Simulation summary

Q: What does PBEsol+SOC give for Si substituting for Ge in spinel GeCu2O4 in I41/amd (1 in 4)?
A: The total magnetic moment per cell is 0.000 Bohr magnetons, the maximum site-projected spin moment is 0.554 Bohr magnetons and the largest orbital moment magnitude on any atom is 0.033 Bohr magnetons.

Q: What does PBEsol give for the (100) surface of Cu2CdSiS4 in I-42m (5.4 Å film)?
A: The surface energy is 0.8 J/m².

Task: estimate the optB88-vdW result for La3SnO3 in P-1 (remark: doubtful).
Answer: average DOS within approximately ±0.4 eV of the Fermi level 0.230 states/eV per atom

Q: What does r2SCAN give for a (010)-oriented IrIn2BiO8 surface in Cmmm (10.4 Å thick) (remark: not the ground state)?
A: The maximum site-projected spin moment is 0.917 Bohr magnetons.

Task: estimate the PBEsol result for a (11-20)-oriented B2NP surface in R3m (4.4 Å thick).
Answer: surface energy 1.1 J/m²

Task: estimate the HSE03 result for a (001)-oriented BaAg2HfSe4 surface in I222 (12.7 Å thick).
Answer: calculated energy band gap 1.9 eV

Task: estimate the TM result for Cd4HgS4Se in Imm2.
Answer: hole effective mass (harmonic mean over directions) 0.261 m₀

Task: estimate the r2SCAN result for TaTi4C5 in I4/m.
Answer: E_form -1.0 eV per atom

Task: estimate the r2SCAN+D3(BJ) result for a (110)-oriented Pd7SnP2 surface in Fmmm (4.0 Å thick) (remark: doubtful).
Answer: average DOS within approximately ±0.2 eV of the Fermi level 0.442 states/eV per atom

Q: What does revTPSS give for AgCuAlGaSe4 in Pm?
A: The ΔE_mix vs. Amm2 AgCuAl2Se4 and Amm2 AgCuGa2Se4 is 0.779 meV atom⁻¹.

Task: estimate the HSE06 result for Li_Ga (site 1 of 2) in MgGa3 in I4/mmm (16.7% Li-doped).
Answer: average DOS within approximately ±0.4 eV of the Fermi level 0.317 states/eV per atom

Task: estimate the r2SCAN result for a (10-10)-oriented UIrSn surface in P-62m (12.6 Å thick).
Answer: calculated energy band gap 0.0 eV

Q: What does LDA give for Hg substituting for In (6-fold site) in In7Sn3 in P63mc (1 in 28)?
A: The average DOS within approximately ±0.4 eV of the Fermi level is 0.508 states/eV per atom.

Q: What does PBEsol give for MgZnHg2Te4 in Fmm2?
A: The volume per atom is 33 Å3/atom.

Task: estimate the r2SCAN result for V_Al^{0} in Pt7Al in Fm-3m (cell size N_atoms = 32).
Answer: mean outward NN displacement Δr around the defect 0.000 Å and maximum host-atom displacement 0.004 Å

Q: What does PET-OMat-S (machine-learned potential) give for a (100)-oriented TiWSi4 surface in C2/m (13.6 Å thick)?
A: The surface energy is 1.0 J/m².

Task: estimate the r2SCAN+D3(BJ) result for Ta_Ti in Hf2TiSiC4 in P3m1 (substitution level 1/4) (remark: doubtful).
Answer: total magnetic moment per cell 0.250 Bohr magnetons and maximum site-projected spin moment 0.011 Bohr magnetons

Q: What does HSE06 give for the (11-20) surface of CsO3Br in R3m (6.4 Å film)?
A: The VBM depth below vacuum is 7.3 eV.

Task: estimate the HISS result for CaIrInGa2Al in Pmma.
Answer: average DOS within approximately ±0.4 eV of the Fermi level 0.212 states/eV per atom

Q: What does TM give for Sn_Ga (site 1 of 8) in Ga8TeSe4S3 in P3m1 (substitution level 1/24) (remark: doubtful)?
A: The total magnetic moment per cell is 0.250 Bohr magnetons and the maximum site-projected spin moment is 0.057 Bohr magnetons.

Q: What does r2SCAN give for Sn_Se (next to 2 Cu and 2 Ge) in orthorhombic Cu2GeSe3 (substitution level 1/15)?
A: The substitution energy is 1.0 eV.

Q: What does r2SCAN+D3(BJ) give for Al_Be in Fr2BeSe2 in Ibam (substitution level 1/6)?
A: The substitution energy is 1.1 eV.

Q: What does PBEsol give for Pt substituting for Rh (4-fold site) in YRh6Si4 in P-6m2 (1 in 18)?
A: The substitution energy is -0.1 eV.

Task: estimate the r2SCAN result for P substituting for S in Ag2Al2SSe3 in C2 (1 in 4).
Answer: total magnetic moment per cell 0.997 Bohr magnetons and maximum site-projected spin moment 0.241 Bohr magnetons

Task: estimate the r2SCAN result for Ni_Al in MoRu3Al2 in P4/mmm (substitution level 1/8) (remark: doubtful).
Answer: substitution energy 2.4 eV

Task: estimate the r2SCAN result for Pt4Cu3 in R3.
Answer: unit cell dimension a 7.131 Å and cell parameter along the c axis 6.598 Å

Task: estimate the TM result for Nb_Zr (site 2 of 2) in ZrMoN2 in R-3 (substitution level 1/12) (remark: doubtful: it includes the strain energy of another functional's geometry).
Answer: substitution energy 0.7 eV

Q: What does r2SCAN give for a neutral S vacancy (site 2 of 5) in CdHg3ZnS5 in Cm (30-atom cell, from the pure elements)?
A: The defect formation energy is 1.6 eV.

Task: estimate the HSE06 result for a (110)-oriented LaCu2F6 surface in C2/m (7.4 Å thick).
Answer: maximum site-projected spin moment 0.571 Bohr magnetons

Task: estimate the r2SCAN result for a (110)-oriented FePdNi4 surface in C2/m (12.8 Å thick).
Answer: net magnetic moment μ 1.1 μB per atom

Task: estimate the r2SCAN result for SrLaIn in P6_3/mmc.
Answer: E_form -0.5 eV per atom

Q: What does r2SCAN give for a (11-20)-oriented SrCaAg2As2 surface in P-3m1 (4.5 Å thick)?
A: The average distance from each atom to its closest neighbor is 2.761 Å, the film thickness (nucleus to nucleus) is 2.642 Å and the minimum atomic pair distance r_min is 2.647 Å.